First-principles data

formula, space group, functional, shear modulus G [GPa], Young's modulus E [GPa]
Cu2ZrP2, "P-3m1, No. 164", PBEsol, 62, 163